According to DFT-PBEsol, MgInBr2Cl in P4/mmm has a bulk elastic modulus of 33 GPa.
At the DFT-PBEsol level, ordered In0.4Ga0.6P in No. 160 shows a bulk elastic modulus of 75 GPa.
According to DFT-r2SCAN, B2AsP in No. 115 has a bulk elastic modulus of 156 GPa.
At the DFT (LDA) level, MgZnIn in No. 216 shows a bulk elastic modulus of 58 GPa.
At the DFT (LDA) level, Ti6AlGaC2 in No. 225 shows a bulk elastic modulus of 175 GPa.
At the DFT-HSE06 level, RbLaIn2Cl6 in No. 146 shows a bulk elastic modulus of 10 GPa.
According to DFT-r2SCAN, Cu4ZnAl in No. 12 (remark: doubtful: it relaxed to a cell whose proportions differ from the given one's by over 8%) has a bulk elastic modulus of 145 GPa.
According to PET-OMAD-S (machine-learned potential), ordered Mg0.25Cd0.75As2 in No. 21 has a bulk elastic modulus of 40 GPa.
According to DFT-PBEsol, Ag7In in No. 225 has a bulk elastic modulus of 113 GPa.
According to DFT-PBEsol, KInO2 in No. 194 has a bulk elastic modulus of 96 GPa.
At the BEEF-vdW level, Mg2ScSn in No. 123 shows a bulk elastic modulus of 55 GPa.
At the MACE-MPA-0 (machine-learned potential) level, K2PdH6 in No. 225 shows a bulk elastic modulus of 22 GPa.
According to DFT-PBEsol, SnPb2SSe2 in No. 164 has a bulk elastic modulus of 56 GPa.
According to PET-OMat-S (machine-learned potential), SrCaNCl in No. 164 has a bulk elastic modulus of 50 GPa.
At the DFT-PBEsol level, TaNbAsN in No. 25 shows a bulk elastic modulus of 237 GPa.
According to PET-OMat-S (machine-learned potential), BeCd4S2Se3 in No. 44 has a bulk elastic modulus of 52 GPa.